Crystal  Symmetry  Case  Method  Strain energy [meV atom⁻¹]  Uniaxial stress (+ tensile, − compressive) [GPa]
Ga3AlN4  R3m  +1.6% uniaxial strain along [11-20]  r²SCAN+rVV10  2.623  4.705